Simulation summary

r²SCAN+rVV10 predicts that C2/m NbSb2(20-1) on Pna21 BeSiN2(100) has a shortest distance across of 2.19 Å and an interface dipole of 0.33 eV.
r²SCAN+rVV10 predicts that the I4/mmm TiGa<sub>3</sub>(001)/I-4 Cu<sub>2</sub>ZnGeTe<sub>4</sub>(001) interface has a shortest distance across of 2.54 Å and an interface dipole of -0.85 eV.